DFT results

Within PBE+D4, the (100) surface plane of BaCa₅ in C2/m, #12 (9.8 Å film) is found to have a density of states within about 0.2 eV of the Fermi energy of 1.496 states/eV per atom.
The (112̄0) surface plane of Cd₂AsCl in P3m1, #156 (8.9 Å film) was studied in HSE06, where its computed lowest direct bandgap equals 1.437 eV.
Within r2SCAN, ordered Sn₀.₂₅Si₀.₅Ge₀.₂₅ in Cm, #8 (remark: doubtful: it includes the strain energy of another functional's geometry) is found to have an enthalpy of mixing ΔH_mix from the R3m end members SnSi₃ and SnGe₃ of 12.31 meV atom⁻¹.
Within PET-OMAD-S+D3(BJ) (machine-learned potential), a 2D form of Sb₂Se₂Te in R3m, #160 (2 layers) is found to have a cleaving energy of 0.74 J/m².
Within PBE+D3(BJ), the (10-10) surface of NaBaBi in P-62m (22.3 Å film) is found to have an ionization potential of 2.62 eV.
HfWO₅ in Pm, #6 was studied in r2SCAN, where its volume per atom equals 13.6 Å³ per atom.
ZrSiC₂ in R3m, #160 was studied in PET-MAD-S 1.6 (machine-learned potential), where its wavenumber of the lowest-lying optical phonon at the Brillouin zone centre (negative if imaginary) equals 156.5 1/cm.
Within PBEsol, a neutral vacancy on the selenium sublattice (VSe) in ordered MnS₀.₅Se₀.₅ in R3̄m, #166 (28-atom cell) is found to have an average outward movement of the atoms coordinating the defect site of 0.401 Å and a maximum host-atom displacement of 0.418 Å.
MgAgAs-type ScAuSn was studied in r2SCAN (remark: doubtful: the gap is so narrow that the bands may be inverted), where its reciprocal of the direction-averaged inverse hole effective mass equals 0.309 m₀.
Within r2SCAN, TaVC in P3m1, #156 is found to have an a-axis length of 3.013 Å and a cell parameter along the c axis of 4.727 Å.
Within PBE, oxygen at the nitrogen position (ON) in Al₂NP in P3m1, #156 (1 in 9) is found to have a computed energy gap between occupied and unoccupied states of 0.000 eV.
Within PBEsol, Al2B2As3Sb in Cm is found to have a wavenumber of the lowest-lying optical phonon at the Brillouin zone centre (negative if imaginary) of 27.43 1/cm.